First-principles data

Within r2SCAN+rVV10, the reaction Ge-Se + HBr → Ge-Br + H-Se of one molecule with one Ge-Se bond in GeSe2 (amorphous) (in the reaction product formed at one typical 2.65 Å bond, where the attacked Ge had 3 Se ligands and the departing Se bound 3 Ge at 97° and 105° to that bond) (remark: a learned potential made the glass; the attacked bond doesn't fully break) is found to have a d(Ge–Se) between the attacked and leaving atoms of 3.03 Å, a distance from the molecule-derived Br to the attacked Ge site of 2.50 Å, a distance between the attacking molecule's bromine and the transferring hydrogen of 4.97 Å and a Se···H distance (leaving atom to transferred atom) of 1.49 Å.